First-principles data

1. an extra Sr atom in amorphous Si2N2O, charge 0, mean over cells' lowest sites: r2SCAN (remark: this method missed its lab check; a learned potential made the glass; the guest binds to a flaw of the glass in some cells) d$_{NN}$ of Sr 2.39 Å